DFT results

r²SCAN+rVV10 predicts that K2Ce2VS6 (space group C2/m) has a formation energy of -1.78 eV per atom. r2SCAN predicts that Hf2ZrNb (space group P4/mmm) has a colour CIELAB (L*) of 75, a colour CIELAB (a*) of 8, a colour CIELAB (b*) of 9 and a colour CIELAB (C*) of 12. r2SCAN gives LaNiSb (space group P-6m2) a unscreened plasma energy of free electrons of 2.36 eV, a least unscreened plasma energy over polarisations of 2.03 eV, a lowest plasmon of 12.59 eV, a sunlight absorbed by an opaque piece of 55 %, a daylight through a 10 nm film of 37 % and a width of hyperbolic range of 0.00 eV. r2SCAN gives Na4Pa3NbN8 (space group R-3m) a mean Bader charge (Na) of 0.84 e, a mean Bader charge (Pa) of 2.50 e, a mean Bader charge (Nb) of 2.39 e and a mean Bader charge (N) of -1.66 e. r2SCAN gives SrPt2Zn2 (space group I4/mmm) a colour CIELAB (L*) of 83, a colour CIELAB (a*) of -2, a colour CIELAB (b*) of 3 and a colour CIELAB (C*) of 3. r2SCAN predicts that BaAu6Ge4 (space group P1) has a field gradient Vzz (Ba) of 2.22 ×10²¹ V/m², a field gradient's asymmetry (Ba) of 0.91, a quadrupole coupling size (Ba) of 12.7 MHz and a highest NQR line (Ba) of 7.15 MHz. r²SCAN shifted to the HSE06 gap predicts that zircon-type LuPO4 (space group I41/amd) has an onset of direct absorption at 1 per μm of 8.47 eV, a theoretical onset above band gap of 0.44 eV, an onset of direct absorption at 10 per μm of 8.55 eV, a direct absorption at 589 nm of 0.00 per μm and an efficiency of an ideal solar cell 0.5 μm thick by direct absorption of 0.0 %. r2SCAN predicts that ZnSc6Se3S2 (space group C2/m) has a colour CIELAB (L*) of 70, a colour CIELAB (a*) of 3, a colour CIELAB (b*) of 11 and a colour CIELAB (C*) of 12. r²SCAN+rVV10 gives Cs3Hg2SnBr9 (space group P-3m1) a volume of 35.2 Å³ per atom. r2SCAN predicts that Co3Ni2Rh (space group Fddd) has a magnetisation of 1.38 T and a spin polarisation at Fermi level of -64 %. r²SCAN shifted to the HSE06 gap gives HfV(PO4)3 (space group R3c) a refractive index at 589 nm (across c) of 2.19 and a refractive index at 589 nm (along c) of 2.10. r²SCAN+U predicts that MgCrV(PO4)2F2 (space group P-1) has a distance to the next valence band of its spin of 0.05 eV. r²SCAN shifted to the HSE06 gap gives Cs3(BH4)(B12H12) (space group P23) an onset of direct absorption at 10 per μm of 6.98 eV, a direct absorption at 589 nm of 0.00 per μm and an efficiency of an ideal solar cell 0.5 μm thick by direct absorption of 0.0 %. r2SCAN predicts that TiRhIr6 (space group Fm-3m) has a states at the Fermi level per eV per atom of its element (Ti 3d) of 0.40, a states at the Fermi level per eV per atom of its element (Rh 4d) of 0.68 and a states at the Fermi level per eV per atom of its element (Ir 5d) of 0.63. r2SCAN gives La3Mn2Ge7 (space group Cmmm) an electrons per atom (filled shells, Ge 4s) of 1.5, a band centre from the Fermi level (filled shells, Ge 4s) of -8.44 eV, an electrons per atom (filled shells, Ge 4p) of 2.7 and a band centre from the Fermi level (filled shells, Ge 4p) of -2.76 eV. r2SCAN gives Ca2SnIrO6 (space group P21/c) a volume of 12.0 Å³ per atom. r²SCAN+U predicts that Na3Ni(CO3)(PO4) (space group P21/m) has an electrons per atom (filled shells, Ni 3d) of 8.2, a band centre from the valence band top (filled shells, Ni 3d) of -2.24 eV, an electrons per atom (filled shells, C 2p) of 1.4, a band centre from the valence band top (filled shells, C 2p) of -6.16 eV, an electrons per atom (filled shells, P 3p) of 1.1 and a band centre from the valence band top (filled shells, P 3p) of -5.01 eV. r2SCAN predicts that Zr4CoCuP2 (space group Pm) has an electrons per atom (filled shells, P 3p) of 3.8 and a band centre from the Fermi level (filled shells, P 3p) of -4.27 eV. r2SCAN predicts that La2ScAg (space group Imm2) has a resistivity times mean free path along worst axis of 21.9 ×10⁻¹⁶ Ω m². r²SCAN+rVV10 gives LaAuBi (space group R-3m) a permittivity at 633 nm (ε1) of 4.3 and a permittivity at 633 nm (ε2) of 12. HSE06 predicts that CrF2 (space group P21/c) has a theoretical least direct gap of 3.91 eV. r2SCAN predicts that ScNi4Sb (space group F-43m) has a states at the Fermi level per eV per atom of its element (Sc 3d) of 0.18, a states at the Fermi level per eV per atom of its element (Ni 3d) of 0.67, a states at the Fermi level per eV per atom of its element (Sb 5s) of 0.004 and a states at the Fermi level per eV per atom of its element (Sb 5p) of 0.30. r²SCAN+rVV10 predicts that CsK2AgBr4 (space group Cmcm) has a field gradient Vzz (Cs) of -0.42 ×10²¹ V/m², a field gradient's asymmetry (Cs) of 0.18, a quadrupole coupling size (Cs) of 0.035 MHz, a highest NQR line (Cs) of 0.008 MHz, a field gradient Vzz (K) of 0.60 ×10²¹ V/m² and a field gradient's asymmetry (K) of 0.20. r2SCAN predicts that Fr2CaZn3F12 (space group R-3m) has a resistivity times mean free path along worst axis of 443 ×10⁻¹⁶ Ω m² and a spin polarisation of current of -100 %. r²SCAN+rVV10 predicts that Y6GaTe3S2 (space group C2/m) has a unscreened plasma energy of free electrons of 3.62 eV, a least unscreened plasma energy over polarisations of 2.51 eV, a lowest plasmon of 16.28 eV, a sunlight absorbed by an opaque piece of 59 %, a daylight through a 10 nm film of 50 % and a width of hyperbolic range of 0.26 eV. r2SCAN gives Co3RuAl4 (space group P4/mmm) a resistivity times mean free path along worst axis of 20.1 ×10⁻¹⁶ Ω m². r2SCAN predicts that Y3Mg3PdPt2 (space group P-62m) has a volume of 21.3 Å³ per atom. r2SCAN gives Be2Sn2AsP3 (space group C2) a theoretical least direct gap with spin-orbit coupling of 1.22 eV. r2SCAN gives Ti2Rh3Ir3 (space group Pmmm) a plasma frequency of 5.76 eV, a rms Fermi velocity of 5.04 ×10⁵ m/s, a resistivity times mean free path of 8.22 ×10⁻¹⁶ Ω m², a lowest plasma frequency of 5.62 eV, a highest plasma frequency of 5.92 eV and a resistivity times mean free path along best axis of 7.93 ×10⁻¹⁶ Ω m². r²SCAN shifted to the HSE06 gap gives α-AgVO3 (space group C2/c) an onset of direct absorption at 1 per μm of 3.36 eV, a theoretical onset above band gap of 0.23 eV, an onset of direct absorption at 10 per μm of 3.42 eV, a direct absorption at 589 nm of 0.00 per μm and an efficiency of an ideal solar cell 0.5 μm thick by direct absorption of 1.8 %. r²SCAN+rVV10 gives C2H2O4 (space group P21/c) an electrons per atom (filled shells, C 2p) of 1.7, a band centre from the valence band top (filled shells, C 2p) of -6.04 eV, an electrons per atom (filled shells, H 1s) of 0.4, a band centre from the valence band top (filled shells, H 1s) of -7.89 eV, an electrons per atom (filled shells, O 2p) of 4.6 and a band centre from the valence band top (filled shells, O 2p) of -3.76 eV. r2SCAN predicts that BaRh(SO4)2 (space group P-1) has a formation energy of -1.72 eV per atom.